First-principles data

Within DFT (PBEsol), TaPt4 [I4/m] is found to have a D(E) averaged from about 0.2 eV below to about 0.2 eV above EF of 1.025 states/eV per atom, a GH of 106.1 GPa, a Hill Young's modulus EH of 283.4 GPa, an elastic tensor component C11 of 410.8 GPa, an elastic tensor component C12 of 210.6 GPa and an elastic tensor component C13 of 237.4 GPa.

Within r²SCAN+rVV10, MgYAu2Cd2 [P-3m1, trigonal] (+0.5% biaxial strain in the (0001) plane) is found to have a D(E) averaged from about 0.2 eV below to about 0.2 eV above EF of 0.446 states/eV per atom, an elastic strain energy of 0.682 meV/atom and an average in-plane stress (tensile positive) of 1.026 GPa.

EuAuGe [P-6m2] was studied in PBEsol+SOC (remark: doubtful), where its D(E) averaged from about 0.2 eV below to about 0.2 eV above EF equals 1.591 states/eV per atom.

Within hybrid DFT (HSE06), TiNi4Cu [F-43m, cubic] (on the lattice of ScNi4Cu) (remark: doubtful) is found to have a D(E) averaged from about 0.2 eV below to about 0.2 eV above EF of 0.425 states/eV per atom.

Ta4WRe [P4/mmm, tetragonal] was studied in r²SCAN+rVV10, where its D(E) averaged from about 0.2 eV below to about 0.2 eV above EF equals 0.625 states/eV per atom.

Within hybrid DFT (HSE06), A15 Ti3Pt (at 1.5 GPa) is found to have a D(E) averaged from about 0.2 eV below to about 0.2 eV above EF of 0.883 states/eV per atom.

Within LAK, TiAg [Pmma, orthorhombic] (-1.2% biaxial strain in the (010) plane) is found to have a D(E) averaged from about 0.2 eV below to about 0.2 eV above EF of 0.722 states/eV per atom, a mean magnitude of the group velocity on the Fermi surface of 3.933 10⁵ m/s, a spin polarization near EF of -5.02 % and a maximum local spin moment of 0.985 μ_B.

MoTiSiGe3 [C2, monoclinic] was studied in DFT (r2SCAN), where its D(E) averaged from about 0.2 eV below to about 0.2 eV above EF equals 0.398 states/eV per atom, its Drude plasma energy ħω_p averaged over directions equals 3.000 eV and its bulk resistivity × MFP, directional mean equals 22.52 10⁻¹⁶ Ω m².

Within DFT (PBEsol), C15 TiCo2 [Fd-3m, cubic] (+2% biaxial strain in the (110) plane) is found to have a D(E) averaged from about 0.2 eV below to about 0.2 eV above EF of 1.438 states/eV per atom, an elastic strain energy of 12.54 meV/atom and an average in-plane stress (tensile positive) of 8.140 GPa.

Within DFT-LDA, ScPd5Sb [P4/mmm] is found to have a D(E) averaged from about 0.2 eV below to about 0.2 eV above EF of 0.222 states/eV per atom.

Within HISS, TiNb2Si2C5 [R3m, rhombohedral] is found to have a D(E) averaged from about 0.2 eV below to about 0.2 eV above EF of 0.262 states/eV per atom.

InBi [I4/m, tetragonal] was studied in DFT (PBEsol), where its D(E) averaged from about 0.2 eV below to about 0.2 eV above EF equals 0.522 states/eV per atom.

ZrNi4Cu [F-43m] was studied in DFT-LDA, where its D(E) averaged from about 0.2 eV below to about 0.2 eV above EF equals 0.590 states/eV per atom.

Co2NiGe2 [R3m, rhombohedral] (at 4 GPa) was studied in AM05, where its D(E) averaged from about 0.2 eV below to about 0.2 eV above EF equals 0.493 states/eV per atom.

Within SCAN, TaRu4Al3 [Pmmm] is found to have a D(E) averaged from about 0.2 eV below to about 0.2 eV above EF of 0.518 states/eV per atom.

Within GAM, Au2GeSe2Te [Imm2, orthorhombic] is found to have a D(E) averaged from about 0.2 eV below to about 0.2 eV above EF of 0.191 states/eV per atom.